ZnAu (P213); r²SCAN; volume-normalized absorption cross section of a small nanosphere in water (400–700 nm): 12 μm²/μm³; volume-normalized absorption cross section of a small nanosphere in water (700–1350 nm): 2.9 μm²/μm³
Cu8Zn2Si (C2/m); r²SCAN; volume-normalized absorption cross section of a small nanosphere in water (400–700 nm): 25 μm²/μm³; volume-normalized absorption cross section of a small nanosphere in water (700–1350 nm): 1.3 μm²/μm³
BiSr2BaN (P4/mmm); r²SCAN+rVV10; volume-normalized absorption cross section of a small nanosphere in water (400–700 nm): 9.0 μm²/μm³; volume-normalized absorption cross section of a small nanosphere in water (700–1350 nm): 1.9 μm²/μm³
Zn4AuAg3 (I4/mmm); r²SCAN; volume-normalized absorption cross section of a small nanosphere in water (400–700 nm): 22 μm²/μm³; volume-normalized absorption cross section of a small nanosphere in water (700–1350 nm): 1.0 μm²/μm³
Zn3Cu2Pd4 (P-3m1); r²SCAN; volume-normalized absorption cross section of a small nanosphere in water (400–700 nm): 23 μm²/μm³; volume-normalized absorption cross section of a small nanosphere in water (700–1350 nm): 4.3 μm²/μm³
Sn2CaSr (Pmc21); r²SCAN; volume-normalized absorption cross section of a small nanosphere in water (400–700 nm): 12 μm²/μm³; volume-normalized absorption cross section of a small nanosphere in water (700–1350 nm): 3.9 μm²/μm³
CeRuPO (P4/nmm); r²SCAN; volume-normalized absorption cross section of a small nanosphere in water (400–700 nm): 17 μm²/μm³; volume-normalized absorption cross section of a small nanosphere in water (700–1350 nm): 6.4 μm²/μm³
MoW (P4/nmm); r²SCAN; volume-normalized absorption cross section of a small nanosphere in water (400–700 nm): 9.5 μm²/μm³; volume-normalized absorption cross section of a small nanosphere in water (700–1350 nm): 5.0 μm²/μm³
Rh2GeSb (Pmn21); r²SCAN; volume-normalized absorption cross section of a small nanosphere in water (400–700 nm): 12 μm²/μm³; volume-normalized absorption cross section of a small nanosphere in water (700–1350 nm): 3.1 μm²/μm³
Zn3Au4Sr2Si (P-4m2); r²SCAN; volume-normalized absorption cross section of a small nanosphere in water (400–700 nm): 19 μm²/μm³; volume-normalized absorption cross section of a small nanosphere in water (700–1350 nm): 4.0 μm²/μm³
Sc3SbSe2 (C2/c); r²SCAN; volume-normalized absorption cross section of a small nanosphere in water (400–700 nm): 15 μm²/μm³; volume-normalized absorption cross section of a small nanosphere in water (700–1350 nm): 18 μm²/μm³
CuNbSi2 (P4/nmm); r²SCAN; volume-normalized absorption cross section of a small nanosphere in water (400–700 nm): 8.6 μm²/μm³; volume-normalized absorption cross section of a small nanosphere in water (700–1350 nm): 3.1 μm²/μm³